DFT results

When Sc<sub>2</sub>InN<sub>3</sub> (space group P-3m1, No. 164) is calculated with PET-OMAD-S (machine-learned potential) (remark: without LO-TO splitting), the highest zone-center phonon is 617 cm⁻¹.